Computed values

At the PBE level, trigonal AlInP2 [P3m1] (+0.5% biaxial strain in the (0001) plane) shows a frequency of the lowest Γ-point optical mode (negative values denote imaginary frequencies) of 47.51 1/cm.
According to SevenNet-l3i5 (machine-learned potential), Sc6BiSb [P-6m2] has a frequency of the lowest Γ-point optical mode (negative values denote imaginary frequencies) of 11.32 1/cm.
At the PBEsol level, cubic potassium germanium iodide (KGeI3) [Pm-3m] shows a frequency of the lowest Γ-point optical mode (negative values denote imaginary frequencies) of -26.81 1/cm.
At the CHGNet 0.3.0 (machine-learned potential) level, orthorhombic AlAs3Ga2 [Imm2] shows a frequency of the lowest Γ-point optical mode (negative values denote imaginary frequencies) of 30.56 1/cm.